crystal & space group & case & functional & remark & result \\
\hline
LaNb₂Fe₉ & #12 & hafnium substituting for niobium (HfNb), 1 in every 6 substituted & MACE-MPA-0 (machine-learned potential) & - & substitutional energy -0.8 eV \\
Cs2Y2S3Te & P3m1 & (11-20) surface, 6.2 Å film & r2SCAN+D3(BJ) & doubtful: it includes the strain energy of another functional's geometry & specific surface energy 0.7 J m⁻² \\
ordered Ga₀.₇₅Al₀.₂₅As₀.₇₅Sb₀.₂₅ & #160 & phosphorus substituting for arsenic (PAs) (site 2 of 3), 1 in every 12 substituted & HSE12s & - & calculated largest energy gap near the Fermi level 0.747 eV; calculated gap between the highest occupied and lowest unoccupied levels 0.747 eV \\
Sc₃BSn & #221 & carbon substituting for boron (CB), x_C = 25% & r2SCAN+rVV10 & - & calculated gap between the highest occupied and lowest unoccupied levels 0.000 eV \\